Compound & Symmetry & Case & Functional & Remark & Result \\
\hline
monoclinic PtPdAuCd & P2/m & - & PET-OMat-S (machine-learned potential) & - & lowest zone-center optical phonon frequency (negative if imaginary) 65.09 cm⁻¹ \\
rhombohedral PtPd$_{3}$Si$_{4}$ & R3 & - & r²SCAN+rVV10 & doubtful: it includes the strain energy of another functional's geometry & ΔH$_{f}$ -0.33 eV atom⁻¹ \\
trigonal ordered Sn$_{0.5}$Si$_{0.5}$C & P3m1 & P3m1 configuration, 38% heteroatomic pairs & PET-OMAD-S+D3(BJ) (machine-learned potential) & - & V/N 12.8 Å³ per atom \\
monoclinic WTi$_{2}$Se$_{6}$ & C2/m & - & SCAN & doubtful: it includes the strain energy of another functional's geometry & ΔH$_{f}$ -0.89 eV atom⁻¹ \\
orthorhombic NbW$_{2}$Mo$_{2}$Si$_{10}$ & Fmmm & +1.6% biaxial (100) strain at constant perpendicular cell length & GGA-PBEsol & - & average nearest-neighbour interatomic distance 2.628 Å; shortest bond length from Mo to its first coordination sphere 2.626 Å; maximum first-shell Mo–neighbour separation r$_{max}$ 2.686 Å \\
LuLaTa2O8 & P2 & - & GGA-PBEsol & - & ρ 8.828 g/cm^3; average nearest-neighbour interatomic distance 1.987 Å; unit-cell parameter a 5.153 Å; b lattice parameter 5.534 Å; cell parameter along the c axis 5.338 Å; β (conventional cell) 96.68 deg \\
orthorhombic ordered In$_{0.25}$Ga$_{0.75}$P & Amm2 & keeping the InGa$_{3}$As$_{4}$ lattice & PBEsol0 & - & theoretical E$_{g}$^dir 1.491 eV \\
Li2TaNbO6 & R-3 & - & GGA-PBE & - & unit-cell parameter a 5.210 Å; cell parameter along the c axis 13.85 Å; ρ 5.870 g/cm^3; average nearest-neighbour interatomic distance 1.998 Å; shortest bond length from Ta to its first coordination sphere 1.999 Å; maximum first-shell Ta–neighbour separation r$_{max}$ 1.999 Å \\
rhombohedral ordered ScIn$_{0.5}$Ga$_{0.5}$O$_{3}$ & R3 & +0.5% biaxial strain parallel to (0001) & r²SCAN & - & strain-induced change in total energy 0.614 meV/atom; average of the two in-plane principal stresses (tension taken as positive) 1.914 GPa \\
Pb2HfSnO6 & P4/mmm & - & GGA-PBEsol & - & V/N 13.7 Å³ per atom \\
trigonal Ge$_{5}$Si$_{2}$C & P3m1 & - & LDA & - & V/N 18.6 Å³ per atom \\
Sc6Y2CN & Fm-3m & on the lattice of Sc6In2CN & r²SCAN & - & electronic density of states near the Fermi level (within about 0.2 eV) 1.487 states/eV per atom \\